Calculated properties

* Si-terminated IrSi(011) slab (axes b < a < c) carrying adsorbed CH$_3$CNCH$_3$: optB88-vdW//rev-vdW-DF2 (remark: the same calculation in rev-vdW-DF2 missed its lab check) E$_{form}$ (ref. CH$_4$(g), NH$_3$(g), H$_2$(g)) 1.75 eV
* molecular O$_2$ at an interstitial site in a-InGaZnO$_4$ generated with a cooling rate of 3 K/ps, void-adjacent site where it sits as triplet O$_2$ in charge state 0, neither O bonded to a metal, E$_F$ at the CBM, relative to O$_2$ gas: DD-PBE0 (remark: a learned potential made the glass; not checked against measurements, and a related check on crystals missed; without dispersion; one site in one model) formation energy of the defect in the 0 charge state 0.89 eV, formation energy of the defect in the -1 charge state -0.12 eV, formation energy of the defect in the -2 charge state -0.87 eV
* SiN adsorbed on the (110) facet of Mo$_3$Si with Si as the terminating layer: optB88-vdW//rev-vdW-DF2 (remark: the same calculation in rev-vdW-DF2 missed its lab check) E$_{form}$ (ref. NH$_3$(g), SiH$_4$(g), H$_2$(g)) -0.42 eV
* adsorbed SiH$_3$SiH on the Mo–Si-terminated t-MoSi$_2$(110) surface (t = tetragonal): rev-vdW-DF2 (remark: this method missed its lab check) ΔE$_{form}$ (ref. SiH$_4$(g) and H$_2$(g)) -1.89 eV
* Sc(CH3)I2 adsorbed on Al/Sc-terminated Al3Sc(111): rev-vdW-DF2 (remark: this method missed its lab check) ΔE$_{form}$ (ref. Sc(s), CH$_4$(g), HI(g), H$_2$(g)) -4.95 eV
* CH$_3$C(C)C* on Ir(111): rev-vdW-DF2 (remark: this method missed its lab check) ΔE$_{form}$ (ref. CH$_4$(g) and H$_2$(g)) 4.07 eV
* Hf(cyclo[CCHCHCHCH])Cl3 adsorbed on Hf/N-terminated HfN(100): RPBE//rev-vdW-DF2 (remark: the same calculation in rev-vdW-DF2 missed its lab check) ΔE$_{form}$ (ref. Hf(s), CH$_4$(g), HCl(g), H$_2$(g)) -0.35 eV
* hole-induced peroxide defect (self-trapped holes, net charge +2) in amorphous In-Ga-Zn oxide of atomic ratio In:Ga:Zn = 1:2:1, mean over sites at the VBM, electron chemical potential at the CBM, referenced to the defect-free host film: r2SCAN meta-GGA (remark: a learned potential made the glass; not checked against measurements, and a related check on crystals missed) formation energy of the defect in the +2 charge state 3.20 eV
* CH3N adsorbed on Mo(111): optB88-vdW//rev-vdW-DF2 (remark: the same calculation in rev-vdW-DF2 missed its lab check) E$_{form}$ (ref. CH$_4$(g), NH$_3$(g), H$_2$(g)) -0.08 eV
* SiH$_3$_ad on the CoSi(100) facet terminated by both Co and Si in the presence of 20.5 preadsorbed cobalt atoms per nm², surface cell area 1.17 nm²: rev-vdW-DF2 (remark: this method missed its lab check on clean surfaces; an adsorbed state may be short-lived) ΔE$_{form}$ (ref. SiH$_4$(g) and H$_2$(g)) -2.15 eV, adsorption energy difference from the bare surface (positive if weaker) -0.94 eV
* self-trapped holes (a peroxide at charge +2) in amorphous In-Ga-Zn oxide (In:Ga:Zn = 3:1:2), on atoms within a few Å of an O site at the top of the valence band, originally bonded to Zn at 1.97 Å, Zn at 1.99 Å, In at 2.09 Å, Zn at 2.17 Å, Fermi level at the conduction band minimum, against the perfect film: DD-PBE0 (remark: a learned potential made the glass; not checked against measurements, and a related check on crystals missed; one site in one model) formation energy of the defect in the +2 charge state 3.72 eV
* SiHF adsorbed on the (10$\bar{1}$2) facet of NbSi$_2$ with Si as the terminating layer: r2SCAN+rVV10//rev-vdW-DF2 (remark: the same calculation in rev-vdW-DF2 missed its lab check; the surface itself rearranges) E$_{form}$ (ref. HF(g), SiH$_4$(g), H$_2$(g)) -2.01 eV
* PH$_2$ surface species on NiSi(010) with Ni and Si in the outermost layer (axis lengths b < a < c): optB88-vdW//rev-vdW-DF2 (remark: the same calculation in rev-vdW-DF2 missed its lab check) ΔE$_{form}$ (ref. PH$_3$(g) and H$_2$(g)) -1.22 eV
* atomic H adsorbed on Ru(0001) precovered with 6.9 Cl per nm², 1.02 nm² cell: r2SCAN+rVV10//rev-vdW-DF2 (remark: the same calculation in rev-vdW-DF2 missed its lab check on clean surfaces) reaction energy of formation from gaseous H$_2$ -0.39 eV, adsorption energy difference from the bare surface (positive if weaker) 0.33 eV
* hole-induced peroxide defect (self-trapped holes, net charge +2) in amorphous In-Ga-Zn oxide of atomic ratio In:Ga:Zn = 4:1:1, localized within a few Å of an O site at the valence band maximum, originally coordinated by two Zn (1.91, 1.91 Å) and one In (2.12 Å), Fermi level at the CBM, referenced to the pristine film: HSE06 hybrid DFT (remark: a learned potential made the glass; not checked against measurements, and a related check on crystals missed; one site in one model) formation energy of the defect in the +2 charge state 2.52 eV
* O vacancy occupied by a single H atom in amorphous In-Ga-Zn-O (In:Ga:Zn = 1:1:2), mean over 6 sites with 1 In + 1 Ga + 2 Zn around the site, Fermi level at the conduction band minimum, against ½O2 and ½H2: HSE06 hybrid DFT (remark: a learned potential made the glass; not checked against measurements) formation energy of the defect in the +1 charge state 3.29 eV
* N_O in amorphous In-Ga-Zn-O (In:Ga:Zn = 10:1:1), substituting for O that had bonds to Zn (1.97 Å), In (2.13 and 2.21 Å) and Ga (2.15 Å), n-type limit (E$_F$ at CBM), ½N$_2$ and ½O$_2$ reservoirs: HISS (remark: a learned potential made the glass; not checked against measurements, and a related check on crystals missed; one site in one model) formation energy of the defect in the +1 charge state 5.78 eV, formation energy of the defect in the -1 charge state 4.40 eV
* CH$_2$C(CH$_2$)N adsorbed on the (10$\bar{1}$2) facet of TaSi$_2$ with Si as the terminating layer: r2SCAN+rVV10//rev-vdW-DF2 (remark: the same calculation in rev-vdW-DF2 missed its lab check) E$_{form}$ (ref. CH$_4$(g), NH$_3$(g), H$_2$(g)) 2.85 eV
* CH3NCH adsorbed on Al-terminated Al3Ta(110): optB88-vdW//rev-vdW-DF2 (remark: the same calculation in rev-vdW-DF2 missed its lab check) E$_{form}$ (ref. CH$_4$(g), NH$_3$(g), H$_2$(g)) 1.93 eV
* a-Ga-Zn-O (Ga:Zn = 5:1) containing an Cl_i defect, at a site where it rests at charge -1 as a chloride ion, with Cl bonded to Zn at 2.26 Å, Ga at 2.49 Å, Zn at 2.76 Å, Fermi level at the conduction band minimum, against ½Cl2: HSE06 hybrid DFT (remark: a learned potential made the glass; not checked against measurements; one site in one model) formation energy of the defect in the -1 charge state -1.11 eV
* F_O in amorphous In-Ga-Zn-O (In:Ga:Zn = 1:3:6), O site originally coordinated by two Ga (1.87, 1.95 Å) and two Zn (1.99, 2.33 Å), Fermi level at the CBM, relative to ½F$_2$ and ½O$_2$: DD-PBE0 (remark: a learned potential made the glass; not checked against measurements; one site in one model) formation energy of the defect in the +1 charge state 0.17 eV, formation energy of the defect in the -1 charge state 0.20 eV
* Al(dmap)(CH3) adsorbed on Al-terminated θ-CuAl2(001), dmap: 1-dimethylamino-2-propoxide: r2SCAN+rVV10//rev-vdW-DF2 (remark: the same calculation in rev-vdW-DF2 missed its lab check) formation energy referenced to solid Al and gas-phase CH$_4$, H$_2$O, NH$_3$ and H$_2$ 2.76 eV
* Ti(HN(CH3)2)(N(CH3)2)CpN adsorbed on N/Ti-terminated TiN(100): RPBE//rev-vdW-DF2 (remark: the same calculation in rev-vdW-DF2 missed its lab check; some starts fell apart, so it may be short-lived) ΔE$_{form}$ (ref. Ti(s), CH$_4$(g), NH$_3$(g), H$_2$(g)) 10.46 eV
* CH$_3$CH$_2$CH$_2$C on the Al/Ir-terminated (110) surface of IrAl: rev-vdW-DF2 (remark: this method missed its lab check) ΔE$_{form}$ (ref. CH$_4$(g) and H$_2$(g)) 2.76 eV